DFT results

[HSE06 ΔSCF on r2SCAN geometries] wurtzite AlN (space group P63mc), Ca on Al's site next to a vacancy of N, charge -2, atom: Ca with 4 N at 2.22 to 2.96 Å and 1 Al at 2.82 Å, part of the defect (remark: such values missed their lab check, which had only other elements): Ca 2p core-level shift with respect to Ca_Al in the -1 charge state = -1.20 eV